First-principles data

* iridium dinitride in P21/c, No. 14, tantalum dopant on an iridium site, 1 out of 12: rev-vdW-DF2 (remark: doubtful: it includes the strain energy of another functional's geometry) energy of substitution -2.11 eV
* MoCo2Al(110) in P4/mmm, No. 123, 9.5 Å thick film: HISS work function φ 4.53 eV
* alpha-TeO2 in P41212, Li substituting for Te, 6.25% Li: PBEsol+D3(BJ) net spin magnetisation per cell 1 μB, largest local magnetic moment (spin contribution) 0.135 μB
* ZnNi2Se4 in I41/amd, No. 141, neutral zinc vacancy, periodic cell with 28 atoms: DFT (PBEsol) density of electronic states g(E) within roughly 0.4 eV on either side of the Fermi level 0.602 states/eV per atom
* Mn2AuC(11-20) in R-3m, No. 166, 5.8 Å thick film: WC density of electronic states g(E) within roughly 0.2 eV on either side of the Fermi level 0.576 states/eV per atom, electron spin polarization in an energy window around E_F -28.46 %, largest local magnetic moment (spin contribution) 3.044 μB
* Hf2TaGe6 in C222, No. 21: DFT (r2SCAN) lattice parameter a 5.043 angstrom, unit-cell parameter b 8.789 angstrom, lattice parameter c 6.902 angstrom
* In3As2Sb in P-3m1, No. 164: HISS density of electronic states g(E) within roughly 0.4 eV on either side of the Fermi level 0.390 states/eV per atom
* AgIn4AlSe8 in P-42m, No. 111, neutral hydrogen interstitial defect, periodic cell with 28 atoms: DFT-LDA computed widest gap in the density of states around E_F 0.217 eV, computed electronic gap between occupied and empty levels 0.000 eV
* YScAu2Ga2, (11-20) film, about 9 Å thick, with Cu for the outermost Au: HISS+SOC computed bandgap 0.00 eV
* L12 Fe3Ga in Pm-3m, No. 221, chromium dopant on a gallium site, 1 out of 8: AM05 (remark: doubtful: it includes the strain energy of another functional's geometry) energy of substitution 1.22 eV
* ReCr2O6 in P42/mnm, (001) surface, 9.0 Å film: r2SCAN+rVV10 work function φ 3.86 eV
* Ag5Sn in Cmmm, (100) surface, 4.2 Å film: WC surface energy 1.10 J/m²
* Ti2WMoTe8 in P-6m2, No. 187, neutral tellurium-on-tungsten antisite, periodic cell with 48 atoms: rVV10 density of electronic states g(E) within roughly 0.4 eV on either side of the Fermi level 0.553 states/eV per atom
* antiperovskite La3InC: DFT-LDA density of electronic states g(E) within roughly 0.4 eV on either side of the Fermi level 0.782 states/eV per atom
* Ca12Sn3SiO4 in P4/mmm, No. 123: MACE-MPA-0 (machine-learned potential) ΔE_f -1.65 eV atom⁻¹
* CaZrIr2(110) in P4/mmm, No. 123, 4.5 Å thick film: DFT (r2SCAN) surface energy 1.44 J/m²
* SnHfNb2S8 in P2/m, No. 10, neutral sulfur vacancy (next to 1 Nb and 2 Sn), periodic cell with 24 atoms: rVV10 density of electronic states g(E) within roughly 0.4 eV on either side of the Fermi level 0.406 states/eV per atom
* Mn4Co3Ni in Fmm2: hybrid DFT (HSE06) cell volume per atom 9.9 A^3/atom
* CdCrF6 in R-3, No. 148: DFT (r2SCAN) largest local magnetic moment (spin contribution) 1.726 μB
* pyrite-type SiN2, silver dopant on a silicon site, 1 out of 16: vdW-DF-cx net spin magnetisation per cell 0.999 μB, largest local magnetic moment (spin contribution) 0.289 μB
* Ti2AlC(11-20) in R3m, No. 160, 6.1 Å thick film: DFT (r2SCAN) avg. NN distance r_NN 2.197 angstrom, film thickness (nucleus to nucleus) 4.502 angstrom, smallest interatomic separation 1.971 angstrom
* SrAgCu in I-4m2, No. 119, manganese dopant on a copper site, 1 out of 10: DFT (PBEsol) energy of substitution 1.45 eV
* 1T-vanadium(IV) sulfide, tellurium dopant on a vanadium site, Te doping level: 25%: rVV10 lattice parameter a 3.505 angstrom, lattice parameter c 5.643 angstrom, average bond length at the dopant site (6 nearest neighbors) 2.616 angstrom, relative change in mean atomic volume 13.34 %
* CoCu(11-20) in R-3m, No. 166, 3.7 Å thick film: hybrid DFT (HSE06) work function φ 4.11 eV